With GGA-PBE, we obtain for MgZnIn4O8 (F-43m) (remark: doubtful) a directional harmonic mean hole mass ⟨1/mh*⟩⁻¹ of 1.622 m0.

With GGA-PBEsol, we obtain for NaCoO2 (#164) a volume of 9.4 Å^3/atom.

With PBE+D3(BJ), we obtain for SnPtS2Se2 (#6) a calculated density of 6.963 g/cm^3, an average nearest-neighbour interatomic distance of 2.483 Å, a unit-cell parameter a of 5.358 Å, a b of 3.723 Å, a c of 6.407 Å and a conventional-cell β of 90.81 °.

Calculations on Ag2InGaS4 (#82) (+5.4% shear strain between [001] and [100]) with HSE06@PBE yield a calculated minimum direct band gap of 1.628 eV.

With GGA-PBEsol, we obtain for TiIr2PtSi4 (#6) a ⟨d⟩ from the Pt site to its 6 NNs of 2.503 Å.

With GGA-PBEsol, we obtain for a nanosheet of CrSe2 (on the lattice of VSe2) a net magnetization of 0.73 μB/atom.

With SevenNet-0 (machine-learned potential), we obtain for La2Ga2P2SbAs (Pmm2) a formation enthalpy of -0.50 eV atom⁻¹.

With PBE+D3(BJ), we obtain for SnPtS4 (P2/m) (+2% biaxial strain in the (001) plane, other dimensions held) an average nearest-neighbour interatomic distance of 2.434 Å, a shortest bond length from S to its first coordination sphere of 2.404 Å and a longest S bond length in the first coordination shell of 2.597 Å.